DFT results

With a mean-field microkinetic model on rev-vdW-DF2 (worse than guessing on published processes), we obtain for thermal ALD of Mo on Mo(110) from Mo(PhMe)2, then H2O (doses: 10 Pa for 2 s then 100 Pa for 10 s, with 5 s purges) (remark: this model missed its lab check; the model has no sink for the precursor's carbon, so any that stays limits growth; saturation is unsure, as dense layers rebuild the surface; no growth of Mo, with solid MoO2 favoured; that may be false, as this functional puts deposition too far uphill; the lack of growth may be false, as a ligand can't leave in the model) a net growth per cycle (GPC) of Mo at 100 °C of 0.00 atoms/nm². With a mean-field microkinetic model on RPBE//rev-vdW-DF2 (worse than guessing on published processes), we obtain for thermal ALD of Mo3Si on Si-terminated Mo3Si(110) from MoH2Cp2, then SiH2I2 (doses: 10 Pa for 2 s then 100 Pa for 10 s, with 5 s purges) (remark: this model missed its lab check; growth from the precursor alone may be false; the model has no sink for the precursor's carbon, so any that stays limits growth; some by-products' volatility is assumed; no growth of Mo3Si, with solid C favoured; that may be false, as this functional puts deposition too far uphill) a net growth per cycle (GPC) of Mo at 300 °C of 0.00 atoms/nm², a net growth per cycle (GPC) of Si at 300 °C of 0.00 atoms/nm², a net growth per cycle (GPC) of Mo at 400 °C of 0.00 atoms/nm² and a net growth per cycle (GPC) of Si at 400 °C of 0.00 atoms/nm². Calculations on thermally activated (plasma-free) ALD of MoSi2 on tetragonal MoSi2(112) with Si termination, half-cycles in the order MoO2Cl2, SiH3CH3 (doses: 10 Pa for 2 s then 100 Pa for 10 s, with 5 s purges) with a mean-field microkinetic model on rev-vdW-DF2 (worse than guessing on published processes) (remark: this model missed its lab check; some by-products' volatility is assumed; saturation is unsure, as dense layers rebuild the surface; no growth of MoSi2, with solid SiO2 favoured; that may be false, as this functional puts deposition too far uphill) yield a net growth per cycle (GPC) of Mo at 100 °C of 0.00 atoms/nm² and a net growth per cycle (GPC) of Si at 100 °C of 0.00 atoms/nm².